Computed values

Task: estimate the r2SCAN+rVV10 result for Cu2HgSnTe2Se2 (C2).
Answer: principal component of the electric field gradient at the copper site -1.39 ×10²¹ V/m², copper electric field gradient (EFG) asymmetry parameter 0.43, magnitude of CQ(Cu) 7.37 MHz, Cu NQR frequency ν_NQR (highest line) 3.80 MHz, principal component of the electric field gradient at the tin site -2.71 ×10²¹ V/m² and tin electric field gradient (EFG) asymmetry parameter 0.04